Within r²SCAN, (111) cleavage through a layer of substitutional Bi on Cu sites in Cu (Fm-3m) (9.04 Bi per nm² or 1 per 2 primitive cells of the plane, neutral cell, cut between atomic planes 2.06 Å apart, with Bi on the relaxed surface after cleaving) is found to have a work function (of the face with Bi) of 3.87 eV.